{"compound": "intermetallic PdPt₂Pb₇", "space_group": "Fmm2", "method": "PET-OMAD-S (machine-learned potential)", "ΘD (elastic) [K]": 110.0}
{"compound": "La₂TiN₂Te₂", "space_group": "I4/mmm", "method": "vdW-DF", "electronic density of states near the Fermi level (within about 0.4 eV) [states/eV per atom]": 0.124}
{"compound": "yttrium scandium aluminum nitride (YSc₄AlN₆)", "space_group": "Pm", "system": "neutral aluminum antisite on the scandium site (site 2 of 4), 24-atom supercell", "method": "vdW-DF-cx", "calculated largest spacing between adjacent energy levels near the Fermi level [eV]": 0.375, "calculated gap between the highest occupied and lowest unoccupied levels [eV]": 0.375}
{"compound": "NaZnSO₄F", "space_group": "C2/c", "system": "neutral oxygen-site vacancy (site 2 of 2), 32-atom supercell", "method": "r2SCAN+D4", "calculated largest spacing between adjacent energy levels near the Fermi level [eV]": 4.542, "calculated gap between the highest occupied and lowest unoccupied levels [eV]": 4.542}